{"formula": "trigonal Ba₆NiAu", "sg": "P3̄1c", "case": "+2.25% shear strain between [1-100] and [0001]", "xc": "r²SCAN", "⟨dNN⟩ [Å]": 3.134, "minimum first-shell distance around Ni [Å]": 3.094, "distance from nickel to the furthest atom in its first coordination sphere [Å]": 3.141}
{"formula": "hexagonal Fe₆InGaB", "sg": "P6̄", "case": "spins ferromagnetic", "xc": "PBEsol", "ΔEf [eV atom⁻¹]": -0.1}
{"formula": "cubic LiMn₃C", "sg": "Pm3̄m", "xc": "MS-PBEl", "magnetic moment [μ_B/atom]": 1.6}
{"formula": "3R-Lu₂CCl₂", "case": "at 1 GPa", "xc": "rev-vdW-DF2", "CBM effective mass [m₀]": 0.45}